Simulation summary

Compound, Space group, Case, Method, Calculated band gap [eV]
In8Co (10-10) surface, "P-62m, hexagonal", 6.7 Å thin film, DFT (r2SCAN), 0.00